[r2SCAN meta-GGA] monoclinic Ca4Cu3Si3 (P2_1/m, no. 11): density = 3.32 g/cm3, energy above the lowest-energy combination of other phases = 10 meV atom⁻¹, cohesive energy of the solid = 3.82 eV atom⁻¹, N(EF) = 0.29 per eV per atom
[r²SCAN+rVV10] rhombohedral AlGaPSe(0001) (R-3m, no. 166): ionization potential (same functional as the slab calculation) = 4.77 eV, electron affinity χ at the slab's level of theory = 3.53 eV
[GGA-PBE] cubic SiTh3(221) (Pm-3m, no. 221): surface energy γ = 1.01 J/m^2
[r2SCAN meta-GGA] tetragonal NpPt2Si2 (P4/nmm, no. 129): volume per atom = 17.5 Å^3/atom
[r2SCAN meta-GGA] tetragonal ScNbO4 (scandium niobate) (I4_1md, no. 109): magnetic moment = 0.00 Bohr magnetons per atom
[vdW-DF-cx] Cs2SnO3 (Cmcm), (100) surface: surface energy γ = 0.42 J/m^2
[r2SCAN meta-GGA] Sr2OsIr3 (R-3m) (remark: the magnetic order is undecided): magnetic moment = 0.00 Bohr magnetons per atom
[our DFT code (PBEsol)] SiO2: α-quartz with 2 H added, in charge state +2, structure c4cf99: E_rel (start = 0) = -0.14 eV
[r²SCAN+rVV10] RbGeCl3 (P21/m): magnetic moment = 0.00 Bohr magnetons per atom
[GGA-PBE] aluminum alloyed with 0.11% calcium and having 200 nm grains with Σ5(310) boundaries: E_seg = -1.51 eV
[r²SCAN+rVV10] CuBeBr3 (P42/mnm): calculated bandgap energy = 2.80 eV
[r2SCAN meta-GGA] Cs2LiAl3F12 (R-3m): density = 3.94 g/cm3, energy above the lowest-energy combination of other phases = -26 meV atom⁻¹, cohesive energy of the solid = 5.03 eV atom⁻¹
[VASP (PBE)] Pd(100) exposed to Ag at a flux of 0.2 ML/s at 250 K: migration barrier over a descending step = 0.469 eV, decimal logarithm of the island density per square centimetre = 13.07, fraction of the seed layer still exposed at 1 ML = 22.1 %, fraction of atoms intermixed into the seed by exchange = 0.0 %
[DD-r²SCANH with spin-orbit coupling] trigonal Br3Cd2 (P-3m1, no. 164): calculated bandgap energy = 3.41 eV
[r²SCAN ΔSCF with a full core hole] NC–Si–S–Si–F dimers: N 1s core-level shift = -1.25 eV, Si 2p chemical shift for the right-hand atom = 1.29 eV
[r2SCAN meta-GGA] low-temperature Ir2LaSi2(001), alternative slab cut: surface energy γ = 1.45 J/m^2
[r²SCAN+D4] α-hafnium nitride iodide(001): valence band maximum below the vacuum level = 6.02 eV
[r2SCAN meta-GGA] CsAlO2 (Fd-3m): high-frequency dielectric constant ε∞ (r2SCAN) = 3.08
[the study of a defect in HSE06 (on r²SCAN's structures)] orthorhombic CuLi3S4Si (Pnma, no. 62), P(S) defect: depth of the defect donor level from the conduction band edge (HSE06 hybrid functional) = 3.10 eV, HSE06 defect acceptor level above the VBM = 1.00 eV, deepest defect transition level measured from the nearer of the VBM and CBM (HSE06) = 1.00 eV
[our DFT code (LDA)] AlInAs2 on Al3GaAs2Sb2 at +0% strain, anion first (remark: positive if it keeps its carrier in the second material): valence band discontinuity = 0.247 eV, conduction-band offset ΔEc = -0.0948 eV
[our DFT code (PBEsol)] Ru: the Ru(0001) surface with 1 C and 3 O added, structure fdfefa: E_rel (start = 0) = -0.14 eV
[an independent-particle absorption spectrum (r²SCAN, shifted to HSE06's gap)] cubic CsF6KMg2 (Fm-3m, no. 225), gap: HSE06, wavelength: 589, thickness: 500: calculated absorption onset offset E_onset − Eg = 0.02 eV, index of refraction at 589 nm = 1.49, birefringence value (Δn) at λ = 589 nm = 0.000
[our DFT code (r²SCAN)] CH3-terminated Si(111) at a strain of +0.5%: ionisation energy = 3.85 eV, electron affinity energy = 3.12 eV
[an optimally tuned hybrid with spin-orbit coupling] trigonal K2PtF6 (potassium hexafluoroplatinate(IV)) (P-3m1, no. 164): calculated bandgap energy = 7.57 eV